Relaxed structures from a DFT study of interstitial O near the interface of Al2O3 on cation-terminated In0.5Ga0.5As(001)

They can include metastable forms and reference structures, such as a clean host or a free molecule. Learned potentials proposed many of the starting structures, and made any amorphous part.

A periodic cell (Al58As48Ga28H2In28O99, charge -2), relaxed in r2SCAN:
263
Lattice="11.849 0 0 0 11.7451 0 0.4268 0.5867 31.418" pbc="T T T"
In 0.467 0.132 0.053
O 8.058 10.672 0.114
Ga 2.698 3.343 0.276
In 11.356 6.496 0.302
In 6.546 0.445 0.42
Ga 2.896 9.18 0.89
Ga 9.03 9.303 0.89
As 4.439 4.817 1.492
As 10.119 4.574 1.658
As 1.701 1.667 1.829
As 1.514 7.421 1.805
As 7.543 7.512 1.779
As 4.485 10.71 1.828
As 10.605 10.783 1.957
As 6.933 1.051 2.883
In 11.867 3.173 3.109
In 5.836 3.337 3.158
Ga 3.1 6.088 3.188
In 5.951 9.072 3.238
Ga 8.855 6.054 3.255
In 0.109 9.062 3.344
Ga 9.103 0.248 3.442
Ga 3.075 0.292 3.352
As 1.662 4.614 4.631
As 7.52 4.634 4.75
As 10.317 7.501 4.706
As 4.354 7.607 4.724
As 10.384 1.815 4.824
As 4.311 1.861 4.803
As 7.717 10.325 4.784
As 1.719 10.523 4.801
In 6.08 0.285 5.929
In 0.123 6.097 6.13
In 0.092 0.251 6.218
Ga 2.904 3.189 6.229
Ga 8.939 3.216 6.217
In 5.958 6.138 6.184
Ga 8.966 8.88 6.246
Ga 3.063 9.079 6.244
As 7.583 1.688 7.622
As 10.313 10.48 7.639
As 4.479 10.6 7.599
As 1.633 1.715 7.749
As 4.347 4.656 7.65
As 10.34 4.678 7.662
As 7.566 7.527 7.742
As 1.674 7.586 7.664
Ga 3.079 0.244 9.098
Ga 8.957 0.223 9.079
In 5.985 3.18 9.066
Ga 3.036 6.127 9.111
Ga 8.974 6.095 9.145
In 5.982 9.098 9.109
In 11.913 9.052 9.114
In 11.878 3.19 9.165
As 4.412 1.732 10.589
As 10.301 1.683 10.611
As 7.596 4.635 10.587
As 1.653 4.693 10.593
As 4.412 7.575 10.588
As 10.338 7.569 10.614
As 1.672 10.533 10.566
As 7.609 10.522 10.596
In 6.054 0.301 12.037
Ga 3.03 3.222 12
Ga 8.967 3.196 12.04
Ga 3.004 9.031 11.984
Ga 8.96 9.032 12.039
In 11.936 0.237 12.069
In 6.041 6.136 12.067
In 11.939 6.135 12.114
As 4.395 10.503 13.371
As 1.652 1.812 13.489
As 7.622 1.796 13.534
As 4.409 4.655 13.499
As 10.313 10.478 13.516
As 10.35 4.626 13.567
As 1.669 7.643 13.579
As 7.65 7.574 13.589
Ga 3.072 12.017 14.748
Ga 9 0.286 14.907
Ga 3.057 6.121 14.943
In 5.991 9.136 14.894
In 5.962 3.198 15.019
In 11.937 3.211 15.111
Ga 9.016 6.061 15.072
In 11.808 8.992 15.079
As 1.608 10.71 16.217
As 4.495 1.471 16.339
As 7.464 10.761 16.313
As 4.504 7.567 16.389
As 10.377 1.581 16.514
As 7.639 4.546 16.54
As 1.772 4.714 16.497
As 10.381 7.435 16.695
Ga 2.912 9.068 17.405
Ga 8.773 9.123 17.502
Ga 3.083 2.923 17.629
In 6.427 6.461 17.798
In 0.441 0.496 18.033
Ga 8.887 2.837 18.001
O 1.543 8.014 18.152
In 6.1 0.408 18.274
In 0.501 6.203 18.306
O 7.397 8.176 18.401
O 1.64 2.136 18.591
O 7.868 1.509 18.922
O 4.357 3.349 18.941
H 9.656 3.723 19.018
O 2.836 10.039 19.086
O 8.773 10.187 19.121
O 3.398 6.04 19.509
O 4.356 0.718 19.596
Al 1.379 9.002 19.585
O 5.749 10.265 19.672
O 0.76 4.645 19.769
Al 4.606 4.855 19.786
O 6.098 5.846 19.793
Al 7.248 9.32 19.761
O 11.528 9.356 19.825
O 11.698 11.78 19.969
Al 1.183 2.975 20.073
Al 10.223 10.668 20.128
Al 4.067 10.804 20.141
O 11.825 6.98 20.47
Al 4.409 2.262 20.575
Al 8.044 1.495 20.742
O 11.494 2.525 20.805
O 6.308 2.228 20.888
O 2.297 8.335 20.942
Al 3.135 6.83 20.997
O 9.609 0.514 21.106
O 2.635 2.949 21.087
O 7.233 8.232 21.193
Al 0.495 5.534 21.254
Al 11.043 8.363 21.334
O 4.786 4.042 21.373
Al 6.236 6.735 21.359
O 9.628 9.562 21.405
O 8.602 3.118 21.493
Al 11.462 0.876 21.644
O 3.234 10.629 21.792
Al 10.331 3.306 21.938
Al 6.744 3.709 21.909
O 7.377 11.938 21.901
O 2.162 5.677 21.988
O 4.589 6.948 21.98
O 4.344 1.205 22.164
O 10.993 4.929 22.232
O 1.297 0.939 22.378
Al 3.109 4.098 22.438
O 6.959 5.459 22.355
O 9.937 7.411 22.459
Al 8.536 8.573 22.493
O 0.377 9.073 22.517
Al 2.195 9.262 22.463
Al 6.022 1.095 22.61
Al 9.017 11.511 22.798
Al 2.914 12.11 22.822
O 10.9 11.453 23.016
O 11.06 2.317 23.222
O 6.552 2.706 23.35
Al 10.311 6.056 23.495
O 1.645 3.763 23.6
O 2.92 8.115 23.626
O 4.204 4.762 23.698
O 8.59 9.985 23.659
Al 1.101 2.069 23.792
Al 3.849 6.574 23.823
O 7.65 7.708 23.82
Al 11.846 10.246 23.817
O 8.875 1.196 23.92
Al 7.282 6.017 24.05
O 1.838 10.357 24.051
O 8.974 5.197 24.217
O 2.844 1.306 24.348
O 6.219 0.462 24.36
O 11.798 6.376 24.427
Al 7.369 1.787 24.595
Al 1.223 5.122 24.732
O 5.341 6.845 24.711
Al 10.358 1.687 24.885
Al 2.446 9.005 25.09
Al 8.212 8.959 25.092
O 12.138 1.438 25.214
Al 5.081 4.613 25.242
O 6.831 4.784 25.227
O 2.673 5.958 25.242
O 11.062 9.574 25.232
O 6.396 9.558 25.375
O 9.523 7.58 25.526
O 10.294 3.376 25.737
Al 8.584 4.154 25.689
Al 11.446 7.789 25.7
Al 3.738 1.447 25.887
Al 5.437 8.18 25.897
Al 6.112 11.235 25.854
O 7.875 2.536 26.047
O 4.684 3.001 25.958
O 9.786 0.504 26.231
O 1.286 8.328 26.193
O 3.768 8.773 26.201
O 1.079 4.307 26.3
O 4.593 11.776 26.505
O 8.627 9.72 26.682
Al 10.321 10.524 26.71
Al 0.781 1.05 26.836
O 4.584 5.348 26.885
Al 2.667 5.105 27.029
O 11.182 6.589 27.044
Al 9.416 6.675 27.042
O 2.437 1.486 27.115
Al 11.449 3.671 27.086
O 6.621 7.48 27.057
O 12.128 11.178 27.062
O 8.76 5.071 27.207
O 6.98 12.077 27.185
Al 8.511 1.287 27.343
Al 2.635 8.108 27.593
Al 4.919 3.647 27.743
O 11.598 2.074 27.84
O 1.952 6.462 27.968
Al 7.655 8.861 28.031
Al 5.66 6.331 28.112
O 3.164 3.804 28.195
O 10.844 9.469 28.225
O 8.986 2.72 28.421
O 8.896 7.507 28.432
O 4.208 7.555 28.367
O 6.052 9.725 28.396
Al 5.487 12.07 28.414
O 4.962 2.066 28.458
O 6.336 4.602 28.45
Al 12.141 6.218 28.452
Al 12.232 10.439 28.638
Al 8.102 4.238 28.714
O 11.809 4.503 28.668
O 1.981 9.532 28.669
Al 3.135 1.93 28.758
O 9.262 12.065 28.769
O 3.75 11.879 29.136
Al 10.546 1.482 29.206
Al 5.205 8.575 29.415
Al 10.008 8.482 29.474
O 8.441 9.516 29.521
O 6.221 7.139 29.712
O 11.453 7.187 29.682
O 11.75 11.802 29.712
Al 3.041 10.464 29.774
Al 8.142 11.185 29.811
O 1.775 2.133 29.898
O 6.575 12.003 29.869
Al 0.695 3.54 30.014
O 8.547 5.068 30.252
O 10.975 2.7 30.534
O 4.164 9.342 30.573
H 4.141 3.281 30.698
O 8.066 2.609 31.14
O 1.526 4.673 31.06
O 10.446 8.777 31.205
O 2.112 10.764 31.23
Ga 9.44 3.7 31.319
In 7.105 6.28 31.375

A periodic cell (Al58As48Ga28H2In28O99, charge -2), relaxed in r2SCAN:
263
Lattice="11.849 0 0 0 11.7451 0 0.4268 0.5867 31.418" pbc="T T T"
Ga 9.203 3.083 0.037
O 7.826 10.504 0.164
In 11.367 6.566 0.324
Ga 2.662 3.495 0.415
In 6.146 0.044 0.468
O 10.595 11.695 0.842
Ga 2.921 9.134 0.877
Ga 8.746 9.068 0.941
As 7.6 1.88 1.636
As 4.166 5.061 1.632
As 10.18 4.699 1.712
As 7.246 7.389 1.794
As 1.667 1.689 1.855
As 1.457 7.515 1.877
As 4.394 10.652 2.028
As 10.146 10.637 2.159
In 5.817 3.461 2.904
In 11.828 3.2 3.133
Ga 8.753 6.144 3.238
Ga 3.004 0.415 3.414
Ga 8.737 0.417 3.384
Ga 2.843 6.065 3.361
In 5.945 8.992 3.363
In 0.098 9.189 3.355
As 4.434 1.932 4.698
As 10.201 1.864 4.748
As 7.431 4.658 4.696
As 10.208 7.667 4.677
As 1.469 4.632 4.804
As 4.202 7.643 4.784
As 1.671 10.63 4.848
As 7.447 10.592 4.82
In 5.883 0.374 6.22
In 11.811 0.359 6.174
Ga 2.963 3.253 6.186
Ga 8.835 3.283 6.199
In 5.884 6.182 6.154
In 11.776 6.208 6.189
Ga 8.875 9.121 6.184
Ga 2.97 9.13 6.29
As 1.606 1.782 7.672
As 7.526 1.789 7.705
As 4.32 4.716 7.675
As 10.206 4.737 7.687
As 1.569 7.641 7.691
As 7.505 7.645 7.653
As 4.328 10.624 7.723
As 10.25 10.59 7.657
Ga 2.949 0.323 9.149
Ga 8.908 0.31 9.122
In 5.933 3.275 9.141
In 11.851 3.266 9.104
Ga 2.965 6.182 9.11
Ga 8.866 6.198 9.127
In 5.941 9.133 9.127
In 11.833 9.127 9.129
As 4.339 1.792 10.605
As 10.286 1.771 10.604
As 1.597 4.743 10.59
As 7.54 4.74 10.627
As 4.353 7.622 10.591
As 10.262 7.632 10.611
As 1.582 10.591 10.606
As 7.56 10.577 10.605
In 5.996 0.354 12.037
Ga 2.971 3.279 12.014
Ga 8.94 3.273 12.034
Ga 2.95 9.08 11.987
In 11.868 0.308 12.101
In 5.973 6.208 12.105
In 11.878 6.192 12.098
Ga 8.906 9.088 12.054
As 4.353 10.543 13.369
As 7.592 1.847 13.513
As 1.612 1.861 13.506
As 4.359 4.697 13.512
As 10.264 10.526 13.531
As 10.32 4.679 13.575
As 7.612 7.627 13.608
As 1.623 7.679 13.573
Ga 3.04 0.314 14.748
Ga 8.961 0.343 14.911
Ga 3.014 6.161 14.949
In 5.955 9.19 14.9
In 5.934 3.237 15.008
In 11.908 3.263 15.122
Ga 8.984 6.103 15.079
In 11.773 9.031 15.075
As 1.588 10.734 16.211
As 4.492 1.489 16.324
As 7.45 10.792 16.321
As 4.485 7.598 16.378
As 10.361 1.62 16.514
As 7.617 4.569 16.535
As 1.76 4.738 16.509
As 10.369 7.461 16.694
Ga 2.897 9.091 17.39
Ga 8.764 9.142 17.496
Ga 3.088 2.935 17.619
In 6.405 6.486 17.787
In 0.429 0.515 18.022
Ga 8.879 2.869 18.006
O 1.544 8.021 18.144
In 6.107 0.424 18.271
In 0.49 6.216 18.316
O 7.387 8.193 18.389
O 1.65 2.138 18.577
O 7.889 1.512 18.916
O 4.376 3.339 18.927
H 9.636 3.771 19.018
O 2.841 10.047 19.078
O 8.785 10.184 19.124
O 3.432 6.029 19.496
O 4.368 0.712 19.58
Al 1.397 9.003 19.582
O 5.76 10.259 19.681
O 0.787 4.638 19.764
Al 4.637 4.841 19.774
O 6.124 5.837 19.779
Al 7.257 9.32 19.764
O 11.544 9.342 19.826
O 11.72 11.767 19.958
Al 1.204 2.968 20.065
Al 10.244 10.655 20.123
Al 4.082 10.797 20.131
O 11.846 6.965 20.463
Al 4.428 2.25 20.564
Al 8.073 1.472 20.735
O 11.515 2.51 20.791
O 6.332 2.201 20.878
O 2.327 8.32 20.926
Al 3.166 6.816 20.983
O 9.636 0.495 21.101
O 2.66 2.935 21.074
Al 0.527 5.521 21.25
O 7.259 8.216 21.186
Al 6.266 6.715 21.349
Al 11.067 8.35 21.329
O 4.816 4.022 21.358
O 9.65 9.552 21.406
O 8.628 3.095 21.486
Al 11.486 0.863 21.64
O 3.26 10.61 21.782
Al 10.358 3.292 21.931
Al 6.773 3.682 21.897
O 7.405 11.909 21.888
O 2.195 5.664 21.979
O 4.62 6.929 21.969
O 4.368 1.185 22.148
O 11.029 4.911 22.226
O 6.989 5.432 22.336
O 1.327 0.921 22.365
Al 3.14 4.08 22.424
O 9.969 7.393 22.451
Al 8.562 8.548 22.485
O 0.412 9.048 22.506
Al 2.228 9.24 22.453
Al 6.048 1.068 22.59
Al 9.049 11.47 22.785
Al 2.941 12.088 22.812
O 10.935 11.423 23.007
O 11.086 2.285 23.204
O 6.586 2.673 23.335
Al 10.348 6.04 23.492
O 1.679 3.74 23.584
O 2.956 8.093 23.612
O 4.237 4.738 23.682
O 8.615 9.951 23.658
Al 1.131 2.049 23.778
Al 3.884 6.55 23.805
O 7.681 7.67 23.807
Al 11.883 10.218 23.808
O 8.91 1.145 23.917
Al 7.33 5.977 24.029
O 1.874 10.333 24.04
O 9.015 5.147 24.177
O 2.881 1.281 24.34
O 6.24 12.176 24.345
O 11.843 6.346 24.417
Al 7.401 1.748 24.577
Al 1.271 5.096 24.722
O 5.374 6.801 24.705
Al 10.393 1.644 24.876
Al 8.247 8.91 25.085
Al 2.487 8.981 25.079
O 12.173 1.406 25.194
Al 5.123 4.612 25.229
O 6.879 4.749 25.21
O 2.719 5.936 25.234
O 11.092 9.518 25.204
O 6.428 9.52 25.362
O 9.566 7.518 25.499
Al 8.635 4.106 25.648
O 10.344 3.334 25.715
Al 11.499 7.75 25.686
Al 6.147 11.195 25.831
Al 3.777 1.437 25.873
O 4.726 2.988 25.939
Al 5.478 8.137 25.891
O 7.927 2.489 26.022
O 1.333 8.301 26.182
O 3.814 8.745 26.183
O 9.832 12.188 26.234
O 1.132 4.278 26.285
O 4.642 11.767 26.51
O 8.671 9.658 26.672
Al 10.366 10.46 26.686
Al 0.822 1.008 26.813
O 4.638 5.331 26.882
Al 2.713 5.088 27.023
Al 9.47 6.642 27.032
O 11.236 6.581 27.048
O 6.681 7.443 27.031
O 12.197 11.115 26.974
O 2.475 1.465 27.1
Al 11.502 3.646 27.067
O 8.852 5.018 27.162
O 7.025 12.015 27.17
Al 8.558 1.203 27.337
Al 2.699 8.074 27.581
Al 4.977 3.632 27.721
O 11.636 2.043 27.808
O 1.997 6.44 27.963
Al 7.687 8.805 28.032
Al 5.733 6.303 28.115
O 3.219 3.789 28.18
O 10.894 9.444 28.21
O 4.997 2.051 28.441
O 8.963 2.593 28.405
O 6.426 4.557 28.404
O 4.258 7.531 28.361
O 8.948 7.456 28.433
O 6.091 9.672 28.42
Al 5.497 12.054 28.356
Al 12.185 6.219 28.467
Al 8.197 4.147 28.617
O 11.852 4.496 28.643
O 2.06 9.498 28.646
Al 0.469 10.389 28.556
Al 3.169 1.943 28.734
O 9.328 12.003 28.829
O 3.784 11.871 29.138
Al 10.667 1.381 29.198
Al 5.266 8.503 29.448
Al 10.037 8.469 29.475
O 8.488 9.494 29.487
O 11.929 11.779 29.587
O 6.285 7.073 29.693
O 11.525 7.227 29.691
Al 3.096 10.437 29.763
Al 8.154 11.144 29.822
O 6.597 12.017 29.815
O 1.82 2.174 29.877
Al 0.716 3.562 30.012
O 8.745 4.668 30.189
O 11.011 2.67 30.495
O 4.224 9.326 30.594
H 4.104 3.4 30.838
O 1.474 4.706 31.086
O 10.353 8.735 31.244
O 2.173 10.746 31.227
In 7.009 5.824 31.344
In 1.032 0.758 31.382

A periodic cell (Al58As48Ga28H2In28O99, charge -1, net moment 1 μB), relaxed in r2SCAN:
263
Lattice="11.849 0 0 0 11.7451 0 0.4268 0.5867 31.418" pbc="T T T"
In 0.478 0.146 0.036
O 7.798 10.522 0.178
Ga 2.714 3.424 0.336
In 11.353 6.563 0.306
O 8.317 1.827 0.491
In 5.952 11.57 0.478
Ga 2.811 9.077 0.862
Ga 8.925 9.239 0.927
As 4.267 4.971 1.569
As 10.185 4.688 1.714
As 1.665 1.689 1.825
As 7.445 7.488 1.79
As 7.306 1.529 1.911
As 1.409 7.459 1.888
As 10.478 10.834 1.879
As 4.276 10.498 2.092
In 5.783 3.423 3.039
In 11.84 3.184 3.135
Ga 2.93 6.067 3.289
Ga 8.799 6.111 3.267
In 11.834 9.168 3.325
Ga 2.936 0.347 3.418
Ga 8.921 0.261 3.352
In 5.945 8.92 3.365
As 4.418 1.824 4.709
As 10.244 1.814 4.745
As 1.566 4.597 4.732
As 7.464 4.633 4.715
As 10.246 7.581 4.712
As 4.242 7.572 4.798
As 1.623 10.547 4.833
As 7.55 10.483 4.763
In 5.967 0.283 6.169
In 11.837 0.313 6.198
Ga 2.987 3.195 6.189
Ga 8.868 3.225 6.199
In 5.92 6.129 6.2
In 11.865 6.134 6.173
Ga 8.907 9.032 6.208
Ga 2.977 9.086 6.268
As 1.628 1.743 7.675
As 7.55 1.733 7.684
As 4.337 4.658 7.676
As 10.256 4.683 7.662
As 1.603 7.598 7.686
As 7.529 7.598 7.681
As 10.265 10.538 7.655
As 4.369 10.573 7.676
Ga 2.996 0.28 9.126
Ga 8.925 0.26 9.123
In 5.957 3.215 9.136
In 11.871 3.218 9.121
Ga 2.99 6.136 9.115
Ga 8.915 6.147 9.123
In 5.952 9.094 9.138
In 11.857 9.083 9.128
As 4.363 1.744 10.601
As 10.301 1.721 10.601
As 1.616 4.705 10.589
As 7.57 4.693 10.602
As 4.373 7.578 10.592
As 10.291 7.589 10.609
As 7.572 10.541 10.605
As 1.617 10.555 10.581
In 6.016 0.317 12.05
Ga 2.994 3.241 12.011
Ga 8.959 3.234 12.032
Ga 2.97 9.047 11.985
In 11.899 0.266 12.093
In 6.006 6.163 12.097
In 11.903 6.156 12.107
Ga 8.926 9.05 12.05
As 4.367 10.511 13.371
As 1.628 1.83 13.499
As 7.607 1.821 13.513
As 4.381 4.665 13.504
As 10.284 10.493 13.519
As 10.334 4.646 13.57
As 7.627 7.596 13.6
As 1.641 7.655 13.571
Ga 3.054 0.287 14.75
Ga 8.98 0.312 14.904
Ga 3.035 6.136 14.944
In 5.971 9.159 14.903
In 5.949 3.211 15.015
In 11.922 3.233 15.121
Ga 9 6.076 15.077
In 11.789 9.007 15.078
As 1.597 10.716 16.211
As 4.496 1.472 16.33
As 7.459 10.776 16.314
As 4.494 7.575 16.382
As 10.37 1.593 16.509
As 7.63 4.552 16.535
As 1.768 4.723 16.5
As 10.375 7.443 16.691
Ga 2.907 9.076 17.396
Ga 8.772 9.131 17.496
Ga 3.091 2.925 17.622
In 6.421 6.471 17.789
In 0.44 0.503 18.025
Ga 8.888 2.848 18.001
O 1.545 8.017 18.146
In 6.109 0.413 18.275
In 0.502 6.208 18.31
O 7.392 8.186 18.388
O 1.649 2.136 18.58
O 7.884 1.508 18.918
O 4.373 3.344 18.929
H 9.654 3.744 19.011
O 2.844 10.042 19.078
O 8.784 10.183 19.119
O 3.422 6.037 19.5
O 4.367 0.716 19.586
Al 1.392 9.001 19.583
O 5.76 10.265 19.673
O 0.783 4.641 19.763
Al 4.627 4.849 19.775
O 6.117 5.843 19.782
Al 7.256 9.32 19.759
O 11.541 9.35 19.825
O 11.713 11.773 19.96
Al 1.201 2.971 20.066
Al 10.238 10.661 20.123
Al 4.079 10.802 20.133
O 11.846 6.975 20.466
Al 4.426 2.257 20.566
Al 8.068 1.485 20.738
O 11.514 2.517 20.799
O 6.328 2.214 20.884
O 2.32 8.331 20.935
Al 3.16 6.828 20.986
O 9.63 0.506 21.105
O 2.656 2.943 21.077
Al 0.525 5.529 21.247
O 7.253 8.226 21.186
Al 6.259 6.727 21.349
Al 11.062 8.359 21.33
O 4.811 4.034 21.361
O 9.646 9.56 21.407
O 8.624 3.108 21.488
Al 11.481 0.868 21.635
O 3.252 10.624 21.786
Al 10.354 3.301 21.932
Al 6.767 3.698 21.897
O 7.401 11.928 21.901
O 2.19 5.675 21.985
O 4.614 6.944 21.974
O 4.365 1.201 22.156
O 11.026 4.921 22.225
O 6.987 5.448 22.339
O 1.317 0.932 22.37
Al 3.136 4.09 22.426
O 9.959 7.404 22.454
Al 8.554 8.564 22.485
O 0.401 9.064 22.513
Al 2.218 9.256 22.458
Al 6.045 1.092 22.597
Al 9.039 11.494 22.793
Al 2.936 12.106 22.811
O 10.923 11.445 23.016
O 11.078 2.309 23.219
O 6.583 2.698 23.342
Al 10.347 6.048 23.482
O 1.671 3.754 23.588
O 2.949 8.111 23.62
O 4.229 4.755 23.685
O 8.607 9.97 23.659
Al 1.119 2.064 23.779
Al 3.872 6.566 23.801
O 7.667 7.69 23.813
Al 11.873 10.238 23.811
O 8.898 1.169 23.935
Al 7.334 5.992 24.026
O 1.862 10.348 24.05
O 9.014 5.173 24.191
O 2.871 1.297 24.341
O 6.233 0.46 24.357
O 11.829 6.366 24.423
Al 7.391 1.78 24.591
Al 1.261 5.115 24.716
O 5.352 6.813 24.721
Al 10.384 1.666 24.881
Al 8.236 8.938 25.085
Al 2.474 8.996 25.085
O 12.163 1.42 25.202
Al 5.11 4.648 25.234
O 6.87 4.777 25.217
O 2.707 5.952 25.238
O 11.088 9.559 25.225
O 6.415 9.54 25.372
O 9.547 7.562 25.514
O 10.324 3.354 25.733
Al 8.621 4.136 25.66
Al 11.48 7.776 25.689
Al 6.143 11.219 25.833
Al 3.772 1.457 25.868
O 4.709 3.017 25.946
Al 5.458 8.157 25.893
O 7.905 2.52 26.05
O 1.315 8.322 26.191
O 3.795 8.764 26.203
O 1.119 4.296 26.282
O 9.819 12.229 26.256
O 4.635 11.785 26.513
O 8.651 9.697 26.675
Al 10.351 10.496 26.697
Al 0.817 1.035 26.819
O 4.613 5.351 26.898
Al 2.694 5.104 27.022
O 11.21 6.6 27.049
Al 9.444 6.676 27.037
O 12.166 11.163 27.048
O 2.472 1.477 27.101
Al 11.495 3.667 27.063
O 6.64 7.473 27.062
O 8.819 5.055 27.174
O 7.013 12.041 27.184
Al 8.536 1.253 27.347
Al 2.666 8.1 27.59
Al 4.948 3.647 27.727
O 11.639 2.07 27.824
O 1.978 6.458 27.965
Al 7.666 8.854 28.028
Al 5.689 6.324 28.126
O 3.188 3.8 28.195
O 10.868 9.466 28.223
Al 5.479 12.057 28.345
O 4.987 2.061 28.439
O 8.983 2.665 28.448
O 6.386 4.585 28.43
O 4.226 7.55 28.387
O 8.91 7.488 28.438
O 6.064 9.705 28.43
Al 12.168 6.23 28.456
Al 8.157 4.212 28.635
O 11.855 4.507 28.644
Al 0.415 10.428 28.622
Al 3.168 1.927 28.738
O 2.011 9.522 28.673
O 9.28 12.064 28.834
O 3.779 11.87 29.135
Al 10.597 1.473 29.188
Al 5.231 8.54 29.448
Al 10.01 8.488 29.468
O 8.47 9.534 29.491
O 6.244 7.102 29.73
O 11.478 7.207 29.687
O 11.791 11.798 29.695
Al 3.066 10.459 29.769
Al 8.134 11.187 29.834
O 6.552 12.013 29.832
O 1.834 2.117 29.895
Al 0.786 3.545 29.963
O 8.646 4.842 30.21
O 11.072 2.71 30.491
O 4.189 9.343 30.606
H 4.174 3.313 30.799
O 1.549 4.683 31.044
O 10.387 8.766 31.219
O 2.128 10.765 31.224
Ga 9.723 3.822 31.333
In 7.077 6.085 31.383
